{"formula": "beta-Ga2O3", "case": "Be-Cl pair (Be_Ga–Cl_O), charge 0, on the Ga site with 4 O at 1.84 to 1.87 Å and the O site with 3 Ga at 1.84 to 1.94 Å, atom: O with 1 Be at 1.63 Å and 3 Ga at 2.04 to 2.06 Å, 1.6 Å from the defect", "xc": "HSE06 ΔSCF on r²SCAN geometries", "remark": "such values missed their lab check", "ΔEB(O 1s) relative to the same site in the perfect lattice [eV]": -0.39, "O 1s BE shift referenced to the mean over O sites in the pristine host [eV]": -0.28}
{"formula": "(-111)-oriented monoclinic HfO2 after surface hydroxylation (2.3 × 10¹⁴ terminal and 2.3 × 10¹⁴ bridging OH groups/cm²)", "case": "O atom (in C10H14IrO4; bonded to C and Ir; one of 3 alike) of the adsorbed product of the step O-H* + Ir(acac)3 → O-Ir(acac)2* + Hacac, coverage = 0.76/nm2", "xc": "PBEsol ΔSCF on r²SCAN+rVV10 geometries", "remark": "not checked against measurements; the product may have lower forms", "core-level O 1s binding-energy shift (relative to O bonded to C and Ir in gaseous Ir(acac)3) [eV]": 0.21}
{"formula": "In-Ga-Zn oxide (amorphous, 1:2:1 metal atomic ratio)", "case": "O atom (of a hydroxyl; neighbours Ga at 2.03 Å (which has 5 O), Zn at 2.04 Å (4 O), In at 2.16 Å (6 O); H at 0.994 Å; 0.99 Å from the defect) at interstitial H (charge +1; as a hydroxyl; nearest metals Zn at 2.4 Å, Ga at 2.5 Å, In at 2.7 Å, Zn at 2.8 Å and Zn at 2.9 Å)", "xc": "LAK ΔSCF on r²SCAN geometries", "remark": "a learned potential made the glass; without the cell's charged background, about 0.2 eV higher per unit of positive charge", "EB(O 1s) − ⟨EB(O 1s, defect-free film)⟩ [eV]": 1.85}
{"formula": "In-Ga-Zn oxide (amorphous, 1:4:1 metal atomic ratio)", "case": "O atom (neighbours Ga at 1.87 Å (which has 4 O), Ga at 1.94 Å (6 O), Zn at 1.95 Å (4 O), Zn at 2.39 Å (5 O)), quenched sample no. 8, free of defects", "xc": "r²SCAN ΔSCF", "remark": "not checked against measurements; a learned potential made the glass", "EB(O 1s) − ⟨EB(O 1s, defect-free film)⟩ [eV]": -0.39}